Within r2SCAN-D4//ωB97X-D3(BJ), the gas-phase EI fragmentation InCl2(OSiH3) + e⁻ → [SiH3O]⁺ (rearrangement ion) + InCl2 + 2e⁻ (remark: not checked against measurements) is found to have a 0 K thermochemical limit for the reaction of 9.82 eV.